Calculated properties

Compound & Method & Remark & Energy relative to the R3m structure [meV/atom] \\
\hline
chalcopyrite AlGaAs2 & r²SCAN+D3(BJ) & doubtful: it includes the strain energy of another functional's geometry & 0.29 \\